Computed values

Calculations on CdSiF6 in R-3 with HSE03 yield a bulk modulus of 19 GPa.

With PET-MAD-S 1.6 (machine-learned potential), we obtain for orthorhombic MgSr2P2 in Cmc2_1 a bulk modulus of 45 GPa.

Calculations on monoclinic Ta2S5 in C2/c with PBEsol yield a bulk modulus of 46 GPa.

With HISS, we obtain for TiCo3B in Pm-3m a bulk modulus of 272 GPa.

Calculations on rhombohedral ordered HgSe0.8Te0.2 in R3m with PBEsol yield a bulk modulus of 49 GPa.

With PET-MAD-S 1.6 (machine-learned potential), we obtain for monoclinic BiAgBaS3 in P2_1/m a bulk modulus of 42 GPa.

Calculations on tetragonal Au2WTi5 in P-4m2 with PBEsol yield a bulk modulus of 176 GPa.

With PBEsol, we obtain for orthorhombic SnAg2Se3 in Imm2 a bulk modulus of 53 GPa.

With PBEsol, we obtain for rhombohedral In2BiRbCl6 in R3 a bulk modulus of 14 GPa.

With PET-MAD-S 1.6 (machine-learned potential), we obtain for rhombohedral ScCsO2 in R-3m a bulk modulus of 98 GPa.

With PET-OMat-S+D3(BJ) (machine-learned potential), we obtain for trigonal Zn4Hg3CdTe8 in P3m1 a bulk modulus of 43 GPa.

Calculations on orthorhombic Zn4HgSe4Te in Imm2 with PET-OMAD-S+D3(BJ) (machine-learned potential) yield a bulk modulus of 62 GPa.